Calculations on the reaction TaH2(NH3)Cp2* → TaH(NH3)Cp2* + H* on N-terminated ε-TaN(10-11) with r²SCAN+rVV10//rev-vdW-DF2 (remark: this method puts whole depositions too far uphill; an adsorbate's ring lies on the surface, and has nearly left its metal) yield a reaction energy (each species adsorbed separately) of -0.60 eV. Calculations on BH3* dissociation to BH2* + H* on Cl/Ru(0001) with 6.9 Cl atoms/nm² (in-plane cell area 1.02 nm²) with r²SCAN+rVV10//rev-vdW-DF2 (remark: not checked against measurements) yield a reaction energy (each species adsorbed separately) of -0.42 eV. With optB88-vdW//rev-vdW-DF2, we obtain for the reaction BF* + H* → HF* + B* on Rh(100) (remark: not checked against measurements) a reaction energy (each species adsorbed separately) of 1.45 eV. With HSE06-D3(BJ)//r²SCAN+rVV10, we obtain for the etch step *In + *PH2 + HF(g) → *In-F + PH3(g) (HF turning PH2 into PH3; once the site has reacted with 2 HF) on bare InP(110) slab (simulation cell of 1.47 nm²) (remark: not checked against measurements; other bonds change too) a reaction energy (from the separated reactants to the separated products, at the best site found) of 0.31 eV. Calculations on the reaction Ir(MeCp)* → Ir* + (MeCp)* on Ir(100) with rev-vdW-DF2 (remark: this method puts whole depositions too far uphill) yield a reaction energy (each species adsorbed separately) of -0.06 eV. With RPBE//r²SCAN+rVV10, we obtain for the reaction NH3(g) → NH2* + H* (dissociative adsorption; NH2 goes to the In rest atom and H to the In adatom) at an adatom and the nearest rest atom (bare In and bare In) on clean InN(0001)-(2×2) with In adatoms (A = 1.30 nm² per surface cell) (remark: not checked against measurements; its electronic state is in doubt; the path was followed in a higher electronic state) a reaction energy (from the separated reactants to the product) of -0.79 eV. With optB88-vdW//rev-vdW-DF2, we obtain for the reaction AlHCl* → AlH* + Cl* on Al/Cu-terminated η2-CuAl(001) (axes b < c < a) (remark: this method puts whole depositions too far uphill) a reaction energy (each species adsorbed separately) of -0.13 eV. With HSE06-D3(BJ)//r²SCAN+rVV10 with a ωB97M-V cluster correction, we obtain for the etch step (*Si)SiI3 + HI(g) → *SiH + SiI4(g) (HI breaking the last Si-Si back bond; once the site has reacted with 2 HI) on slab of Si(111) whose top-layer atoms are each capped with one H (simulation cell of 1.15 nm²) (remark: not checked against measurements; may include the relief of strain in an etched pit; other bonds change too) a reaction energy (from the separated reactants to the adsorbed products, before desorption) of -1.01 eV. With r²SCAN+rVV10//rev-vdW-DF2, we obtain for the reaction H2* → 2 H* on Si-terminated IrSi(011) (axes b < a < c) precovered with 8.9 Cl per nm² (in-plane cell area 1.57 nm²) (remark: not checked against measurements) a reaction energy (each species adsorbed separately) of -1.37 eV. With RPBE//rev-vdW-DF2, we obtain for the reaction Al(CH3)3* + RuCl2(CO)3* → Al(CH3)3Cl* + RuCl(CO)3* on the Al/Ru-terminated RuAl(110) surface (remark: this method puts whole depositions too far uphill) a reaction energy (each species adsorbed separately) of 0.28 eV. With rev-vdW-DF2, we obtain for the reaction MoCl5* → MoCl4* + Cl* on Mo(321) precovered with 7.2 Cl per nm² (1.11 nm² cell) (remark: this method puts whole depositions too far uphill; the layer rearranges into a higher form than its reference, and a lower one may exist; an adsorbed state may be short-lived; it may split as it lands) a reaction energy (each species adsorbed separately) of -1.85 eV. With RPBE//rev-vdW-DF2, we obtain for CFCCHC(CF2)O* → CF2CCHCCF* + O* on θ-CuAl2(101) (Al/Cu-terminated) (remark: not checked against measurements; the surface itself rearranges) a reaction energy (each species adsorbed separately) of -1.30 eV. Calculations on the elementary step Al(C2H5)2(acac)(ads) → Al(C2H5)2(ads) + acac(ads) on Ni2Al3(10-11) with Al termination (acac: acetylacetonate) with RPBE//rev-vdW-DF2 (remark: this method puts whole depositions too far uphill) yield a reaction energy (each species adsorbed separately) of 0.34 eV. With HSE06-D3(BJ)//r²SCAN+rVV10, we obtain for the etch step SOCl2(g) → Cl (on 2 La) + SOCl (on 1 La and 1 O), with the surface's La-O formed (SOCl2 breaking its S-Cl bond) on bare (0001) face of hexagonal-phase La2O3 (simulation cell of 1.20 nm²) (remark: not checked against measurements) a reaction energy (from the separated reactants to the product) of -2.81 eV. With r²SCAN+rVV10, we obtain for the reaction Br* + H* → HBr(g) (recombinative desorption) at two top atoms that face each other across a trough (Ge-Br and Sn-H) on otherwise H-covered Ge(110) (1.36 nm² cell) (remark: not checked against measurements) a reaction energy (to the separated products) of 2.21 eV, a reaction energy (to the adsorbed products, before desorption) of 1.99 eV and a desorption energy of the gaseous product of 0.23 eV. With r²SCAN+rVV10, we obtain for the reaction I* + H* → HI(g) (recombinative desorption) at the two atoms of one dimer (Ge-I and Ge-H) on otherwise Cl-covered Si(001)-2×1 (2.36 nm² cell) (remark: not checked against measurements) a reaction energy (to the separated products) of 2.38 eV, a reaction energy (to the adsorbed products, before desorption) of 1.62 eV and a desorption energy of the gaseous product of 0.76 eV.